DFT results

Crystal & Case & Theory & Remark & Result \\
\hline
free-standing (100) slab of polar orthorhombic (Pca21) ZrO$_2$ with 6 cation layers & c as the polar axis, uptake of 1 NH$_3$ per surface in a 26 Å² cell & r2SCAN+rVV10 & not checked against measurements & change from the bulk in the spacing between cation layers 1 and 2 (counted from the surface, mean of both faces) 0.1 %; change from the bulk in the spacing between cation layers 2 and 3 (counted from the surface, mean of both faces) 0.4 %; change from the bulk in the spacing between cation layers 3 and 4 (counted from the surface, mean of both faces) 0.3 % \\
a free-standing (-101) film of 8 cation layers cut from monoclinic (P21/c) HfO2 & with 3 NH3 taken up on each face per 35 Å² cell & r2SCAN+rVV10 & not checked against measurements; some molecules are loosely bound and turn easily; sensitive to the arrangement of H & change from the bulk in the spacing between cation layers 1 and 2 (counted from the face with the higher vacuum level) -3.7 %; change from the bulk in the spacing between cation layers 2 and 3 (counted from the face with the higher vacuum level) 1.0 %; change from the bulk in the spacing between cation layers 3 and 4 (counted from the face with the higher vacuum level) 0.7 %; change from the bulk in the spacing between cation layers 4 and 5 (counted from the face with the higher vacuum level) 0.1 %; change from the bulk in the spacing between cation layers 5 and 6 (counted from the face with the higher vacuum level) 0.5 %; change from the bulk in the spacing between cation layers 6 and 7 (counted from the face with the higher vacuum level) 1.3 % \\